First-principles data

MgTi3N [Pm-3m] by r²SCAN -> electronic DOS in a window of about ±0.2 eV centered on the Fermi energy 0.628 states/eV per atom, G$_{Hill}$ 82.72 GPa, Hill Young's modulus E$_{H}$ 209.4 GPa, elastic stiffness constant C$_{11}$ 251.3 GPa, elastic stiffness constant C$_{12}$ 97.74 GPa, elastic stiffness constant C$_{44}$ 86.93 GPa
Nb2C [P-3m1], +1% biaxial strain in the (11-20) plane by HSEsol -> computed electronic band gap 0.00 eV [measured: unstrained NbC0.5 (alloy, orthorhombic): band gap = 0 eV (a metal, no gap)]